First-principles data

ZrVAs [I4/mmm] by r2SCAN => magnitude of the V quadrupole coupling constant 3.23 MHz, highest pure quadrupole resonance frequency of vanadium 0.685 MHz, EFG Vzz (As) 1.73 ×10²¹ V/m², arsenic electric field gradient (EFG) asymmetry parameter 0.00, magnitude of the As quadrupole coupling constant 13.0 MHz, highest pure quadrupole resonance frequency of arsenic 6.49 MHz
Ca2NiAu3Al4 [P-4m2] by r2SCAN => magnitude of the Ni quadrupole coupling constant 1.45 MHz, highest pure quadrupole resonance frequency of nickel 0.723 MHz
RbNbO(SO4)2 [Pnma] by r2SCAN => magnitude of the Nb quadrupole coupling constant 40.7 MHz, highest pure quadrupole resonance frequency of niobium 6.56 MHz
InHfS2 [R3m] by r2SCAN => magnitude of the Hf quadrupole coupling constant 423 MHz, highest pure quadrupole resonance frequency of hafnium 90.7 MHz
Zr4InN2 [Cmcm] by r2SCAN => magnitude of the N quadrupole coupling constant 0.452 MHz, highest pure quadrupole resonance frequency of nitrogen 0.431 MHz
Ta3AsTe3 [P6_3/m] by r2SCAN => magnitude of the As quadrupole coupling constant 4.20 MHz, highest pure quadrupole resonance frequency of arsenic 2.10 MHz, EFG Vzz (Te) -11.4 ×10²¹ V/m², tellurium electric field gradient (EFG) asymmetry parameter 0.39
ScCo4Sn2Ge4 [I-42m] by r2SCAN => magnitude of the Co quadrupole coupling constant 23.6 MHz, highest pure quadrupole resonance frequency of cobalt 4.96 MHz, EFG Vzz (Sn) 27.6 ×10²¹ V/m², tin electric field gradient (EFG) asymmetry parameter 0.28, EFG Vzz (Ge) -15.7 ×10²¹ V/m², germanium electric field gradient (EFG) asymmetry parameter 0.07
Y2AgAl [P4/mmm] by r2SCAN => magnitude of the Al quadrupole coupling constant 6.37 MHz, highest pure quadrupole resonance frequency of aluminum 1.91 MHz